Calculated properties

| crystal | symmetry | case | functional | remark | result |
|---|---|---|---|---|---|
| C$_{8}$H$_{6}$Se$_{2}$ | P2$_{1}$/c, #14 | under 3 GPa pressure | rVV10 | - | average volume per atom 10.5 Å^3/atom |
| ordered Sn$_{1.5}$Si$_{1.5}$N$_{4}$ | C2, #5 | - | evGW@r2SCAN | - | calculated direct band gap 3.328 eV |
| Ba$_{2}$AgLiTe$_{2}$F$_{2}$ | P-4m2, #115 | - | SevenNet-l3i5 (machine-learned potential) | - | bulk modulus K 39 GPa |
| MgFeC2O6 | R-3 | - | MACE-MPA-0 (machine-learned potential) | without LO-TO splitting | maximum zone-center phonon frequency (no LO-TO splitting) 1322 cm^-1 |
| Ir$_{2}$Pd$_{2}$CoNi$_{3}$Si$_{4}$ | Fmm2, #42 | strained +2.25% in shear between [010] and [100] | r2SCAN | - | N(E) within ~0.4 eV of E$_{F}$ 0.485 states/eV per atom; strain energy E$_{s}$ 2.118 meV per atom; σ$_{shear}$ 2.458 GPa |
| Y4AuCd | P4/mmm | - | MACE-MPA-0 (machine-learned potential) | - | second-order elastic constant C$_{44}$ 32.51 GPa; polycrystalline Poisson's ratio ν (Hill average) 0.305; longitudinal sound speed in the polycrystalline material 3.568 km/s; polycrystalline shear wave velocity 1.891 km/s; Debye temperature Θ$_{D}$ from the average sound velocity 207.1 K |
| MnPd$_{11}$ | Immm, #71 | ε$_{biax}$ = +1.6% in the (001) plane, all other strains zero | PBEsol | not the ground state | mean nearest-neighbour distance 2.729 angstrom; shortest Pd–X distance (X in the first shell) 2.718 angstrom; largest Pd–ligand distance in the first coordination shell 2.808 angstrom |
| Gd$_{2}$WO$_{6}$ | I-42m, #121 | - | MVS | - | hole conductivity effective mass (directional harmonic mean) 2.323 m_0; maximum spin magnetic moment on a single atom 6.754 μ_B |
| VBAsO | P4/nmm, #129 | - | r2SCAN | - | average volume per atom 13.8 Å^3/atom |
| TiNiCu$_{2}$ | P2$_{1}$/m, #11 | (001) in-plane biaxial strain of +0.5% | r2SCAN | - | largest Ni–ligand distance in the first coordination shell 2.841 angstrom; out-of-plane strain ε$_{⊥}$ for the (001) orientation -0.405 % |
| Yb3InN2 | P63/mmc | - | PBEsol | - | N(E) within ~0.4 eV of E$_{F}$ 0.919 states/eV per atom |
| ordered PbSnTe$_{0.5}$S$_{0.5}$Se | Cm, #8 | - | vdW-DF-C09 | doubtful: it includes the strain energy of another functional's geometry | formation enthalpy -0.53 eV per atom |
| AgSnCl$_{3}$ | P1, #1 | - | WC | - | hole conductivity effective mass (directional harmonic mean) 1.246 m_0 |
| Ti$_{4}$RuAlC$_{2}$ | P-6m2, #187 | - | PBEsol | - | average volume per atom 12.9 Å^3/atom |
| BaGeO3 | R-3m | on the lattice of BaSiO3 | rigid-ion Morse (force field) | - | G$_{VRH}$ 82.99 GPa; Hill-averaged Young's modulus 215.8 GPa; second-order elastic constant C$_{11}$ 280.6 GPa; second-order elastic constant C$_{12}$ 125.2 GPa; second-order elastic constant C$_{13}$ 99.95 GPa; second-order elastic constant C$_{33}$ 425.1 GPa |
| TaCu$_{3}$ | Fm-3m, #225 | - | HSE06 | - | formation enthalpy 0.18 eV per atom |